## TaS2 (P42/mnm)
HSE06 hybrid DFT results
density of states within about 0.4 eV of the Fermi energy: 0.379 states/eV per atom

## Mg2Sc3Zr (P4/mmm, #123)
vdW-DF-C09 results
density of states within about 0.4 eV of the Fermi energy: 1.104 states/eV per atom

## Ti2Nb6GaB7 (Fmm2, #42), middle pair
HSE06 hybrid DFT results
density of states within about 0.4 eV of the Fermi energy: 0.235 states/eV per atom

## Ta4Nb (I4/m, #87), neutral Nb monovacancy, 25-atom cell
HSE12s results
density of states within about 0.4 eV of the Fermi energy: 1.057 states/eV per atom